{"compound": "CsCl-type CuY", "method": "r2SCAN meta-GGA", "mass density [g cm⁻³]": 6.10, "ΔE vs. competing phases [meV per atom]": 21, "cohesion energy [eV/atom]": 4.23, "DOS at E_F [per eV per atom]": 0.53}